Within RPBE, a (100) slab of CaIrSn [Pnma] (slab: large) is found to have an energy of oxygen adsorption with the revised Perdew–Burke–Ernzerhof (RPBE) functional of -0.25 eV.

Within r²SCAN+rVV10, a neutral Sb vacancy in Bi2SbTe3 [P-3m1] is found to have a vacancy-induced change in total magnetic moment of 1.7 Bohr magnetons.

Within r²SCAN+rVV10, BiGeTe$_3$ [P$\bar{3}$1m] is found to have a total magnetic moment per atom of 0.00 μ_B/atom.

Within r²SCAN, a (100) slab of AgPtO$_2$ [P2/m] (remark: may be polar) is found to have a surface energy of 0.95 J/m².

MgHg$_2$ZnSe$_4$ [I$\bar{4}$] was studied in the study of doping limits (r²SCAN+rVV10, against HSE06's band edges), where its VBM-referenced Fermi energy at the hole-doping limit equals 0.09 eV, its n-type Fermi-level pinning position below the conduction band edge equals -0.24 eV and its larger of the n-type and p-type doping limits equals 0.09 eV.

Within r²SCAN+rVV10, the neutral Mn vacancy in MgMnO$_3$ [R$\bar{3}$] (Mn-rich conditions) is found to have a formation energy E$_f$ of 11.45 eV.

A (112) slab of MnIr$_4$Ga$_3$ [Pmmm] was studied in r²SCAN, where its surface energy equals 1.74 J/m².

W15IrC16 [Fmm2] (compare: mixture) was studied in PBEsol against the same mixture relaxed again, where its energy above the competing phase assemblage at the GGA-PBEsol level equals 62 meV per atom.

Within r²SCAN+rVV10, a (01$\bar{1}$) slab of Si$_{24}$OSe$_{47}$ [P1] is found to have a surface energy of 0.12 J/m².

Within r²SCANh, BiMg$_{24}$Al$_{15}$N$_{32}$ [P1] is found to have a calculated E$_g$ of 2.49 eV.

Within r²SCAN, Fe$_4$Ni [Fmmm] is found to have a surface energy of the most stable facet and termination of 2.07 J/m² and an electron work function for the energetically most favorable surface orientation and termination of 4.75 eV.

Within the study of adsorption in HSE06 (starting from r²SCAN's structures), a (111) slab of CaTm$_2$Se$_4$ [P2/m] is found to have a DFT-HSE06 adsorption energy of atomic oxygen of 1.16 eV, a DFT-HSE06 adsorption energy of atomic sulfur of -0.12 eV and a difference in adsorption energies (O minus S) at the HSE06 level of 1.28 eV.